Computed values

r²SCAN+SOC gives a (1 1 0) slab of Cu1 Pd2 Ta1 (P4/mmm, No. 123) (film thickness 6.0 Å) a surface formation energy of 2.03 J/m².
MACE-MPA-0 (machine-learned potential) predicts that NbRu3Co2Al4 (P4mm) has a lowest optical-branch frequency at the BZ center (negative for an imaginary mode) of 73.98 cm^-1.
r2SCAN meta-GGA predicts that aluminum replacing germanium (Al_Ge) (3-fold site) in Ge2 N4 Zr1 (R3m, No. 160) (1 out of 8) has a ΔE_sub of -1.28 eV.
DFT-LDA predicts that a neutral La vacancy in BaMg3La2 (P4/mmm) (24-atom cell) has a density of states N(E) averaged over approximately E_F ± 0.4 eV of 1.129 states/eV per atom.
PET-OMat-S (machine-learned potential) predicts that antimony replacing tin (Sb_Sn) in Co2 Mg1 Sn1 (P4/mmm, No. 123) (1 out of 8) has a ΔE_sub of 0.04 eV.
HSE06 hybrid DFT gives S5 Se1 Zn6 (C2, No. 5) a heat of formation of -0.95 eV atom⁻¹.
r2SCAN meta-GGA gives B3 Ga4 P7 (Cm, No. 8) a lattice parameter a of 15.75 angstrom, a cell length b of 3.548 angstrom and a lattice constant c of 8.780 angstrom.
DFT (PBEsol) predicts that bromine replacing tellurium (Br_Te) (site 2 of 2) in Pd3 Rh1 Te6 (R3, No. 146) (1 out of 18) has a lattice constant c of 16.23 angstrom, an average distance from the dopant site to its 4 nearest neighbors of 2.819 angstrom and a change in average atomic volume of -0.493 %.